DFT results

Ta3Ba2RbO10 (space group P4/mmm, No. 123) / r²SCAN+rVV10 / elastic shear modulus: 34 GPa / Young's modulus E: 91 GPa
IrBa2O4 (space group I4/mmm, No. 139) / r²SCAN / elastic shear modulus: 55 GPa / Young's modulus E: 143 GPa
CrNb8Lu7C16 (space group P-1, No. 2) / PBEsol / elastic shear modulus: 168 GPa / Young's modulus E: 405 GPa
CaAs2P (space group P-1, No. 2) / r²SCAN / elastic shear modulus: 30 GPa / Young's modulus E: 74 GPa
InGeSe3 (space group P-31m) / r²SCAN+rVV10 / elastic shear modulus: 18 GPa / Young's modulus E: 45 GPa
Ru3CoSc4 (space group I4/mmm, No. 139) / r²SCAN / elastic shear modulus: 59 GPa / Young's modulus E: 154 GPa
Sc2Zr5O13 (space group R3) / PBEsol / elastic shear modulus: 95 GPa / Young's modulus E: 248 GPa
stannite Cu2ZnSiTe4 (space group I-42m) / r²SCAN / elastic shear modulus: 28 GPa / Young's modulus E: 72 GPa
NbRbN2 (space group Pbca, No. 61) / r²SCAN / elastic shear modulus: 30 GPa / Young's modulus E: 75 GPa
GdLu3O6 (space group Ibca) / r²SCAN / elastic shear modulus: 70 GPa / Young's modulus E: 182 GPa
SnGaV4C2 (space group Pmmn, No. 59) / r²SCAN / elastic shear modulus: 113 GPa / Young's modulus E: 280 GPa
AlBa3Sb3 (space group Cmce, No. 64) / r²SCAN / elastic shear modulus: 17 GPa / Young's modulus E: 44 GPa
NbHfN2 (space group P4/mmm, No. 123) / r²SCAN+rVV10 / elastic shear modulus: 158 GPa / Young's modulus E: 403 GPa
Ca6Si2O (space group P21/c) / r²SCAN+rVV10 / elastic shear modulus: 33 GPa / Young's modulus E: 76 GPa
TaHfSe (space group P4/nmm, No. 129) / r²SCAN / elastic shear modulus: 41 GPa / Young's modulus E: 101 GPa
ThIrPt2B (space group P4mm) / r²SCAN / elastic shear modulus: 72 GPa / Young's modulus E: 194 GPa
MnCu2Te3 (space group Pmmn, No. 59) / r²SCAN / elastic shear modulus: 11 GPa / Young's modulus E: 29 GPa
CdAu5Sr (space group I-4m2, No. 119) / r²SCAN / elastic shear modulus: 21 GPa / Young's modulus E: 59 GPa
NiAs-type VP (space group P6_3/mmc, No. 194) / PBEsol / elastic shear modulus: 111 GPa / Young's modulus E: 279 GPa
ScTiO (space group P4/nmm) / r²SCAN+rVV10 / elastic shear modulus: 77 GPa / Young's modulus E: 199 GPa
orthorhombic SiS2 (space group Ibam, No. 72) / r²SCAN+rVV10 / elastic shear modulus: 8 GPa / Young's modulus E: 21 GPa
La5B4N9 (space group Pbcm, No. 57) / r²SCAN / elastic shear modulus: 68 GPa / Young's modulus E: 173 GPa
Y3Pd2 (space group R-3) / r²SCAN / elastic shear modulus: 9 GPa / Young's modulus E: 26 GPa
BiW7Ta24 (space group Fmmm, No. 69) / r²SCAN / elastic shear modulus: 67 GPa / Young's modulus E: 183 GPa